Crystal, Symmetry, Case, Method, Remark, Result
Pd5YSe, P4/mmm, +3% [001] uniaxial strain, v2-sregTM, "doubtful: the k-mesh, or the interpolation on it, may be too coarse", DOS within ~0.2 eV of E_F 0.485 states/eV per atom
Al3SbSeS2, Cm, -, r2SCAN+rVV10, -, DOS within ~0.2 eV of E_F 0.335 states/eV per atom
rutile tantalum(IV) oxide, -, -, r2SCAN, -, DOS within ~0.2 eV of E_F 0.377 states/eV per atom
KPdF6, R-3m, -3.6% uniaxial strain along [1-100], r2SCAN, -, DOS within ~0.2 eV of E_F 1.035 states/eV per atom; ΔE vs. the undeformed cell 3.394 meV atom⁻¹; stress along the uniaxial loading direction (positive for tension) -2.063 GPa
AlHf3, Pm-3n, -, HSE06, -, DOS within ~0.2 eV of E_F 0.824 states/eV per atom; G_VRH 59.12 GPa; polycrystalline Young's modulus (Hill) 149.7 GPa; elastic tensor component C11 202.5 GPa; elastic tensor component C12 58.92 GPa; elastic tensor component C44 51.90 GPa
MoLiPO, Pmma, -, PBEsol, -, DOS within ~0.2 eV of E_F 0.627 states/eV per atom
Zr4NiN5, I4/m, -, LDA, -, DOS within ~0.2 eV of E_F 0.502 states/eV per atom; degree of spin polarisation around E_F -37.48 %; maximum site-projected spin moment 0.919 μB
AlTa5, Cmmm, +0.75% [010] uniaxial strain, LDA, -, DOS within ~0.2 eV of E_F 0.958 states/eV per atom
Al2Co4WTa, P4/mmm, -, HSE06, -, DOS within ~0.2 eV of E_F 0.168 states/eV per atom; degree of spin polarisation around E_F 92.49 %; maximum site-projected spin moment 1.432 μB
Pd2ZrBaSb2, P-3m1, "(0001)-plane biaxial strain: +3%, cell clamped out of plane", r2SCAN, -, DOS within ~0.2 eV of E_F 0.462 states/eV per atom; ΔE vs. the undeformed cell 27.67 meV atom⁻¹; average of the two in-plane principal stresses (tension taken as positive) 5.564 GPa
SrPd3Ge, Imma, -, r2SCAN, -, DOS within ~0.2 eV of E_F 0.399 states/eV per atom; G_VRH 31.71 GPa; polycrystalline Young's modulus (Hill) 84.72 GPa; VRH Poisson's ratio 0.336; polycrystalline longitudinal elastic wave velocity v_l 4.095 km s⁻¹; isotropic aggregate V_S 2.035 km s⁻¹
L12 Pt3Cr, Pm-3m, -, PBEsol, -, DOS within ~0.2 eV of E_F 1.181 states/eV per atom; average electron speed at the Fermi level 2.991 10⁵ m/s; degree of spin polarisation around E_F 58.36 %; G_VRH 114.0 GPa; polycrystalline Young's modulus (Hill) 299.2 GPa; elastic tensor component C11 382.9 GPa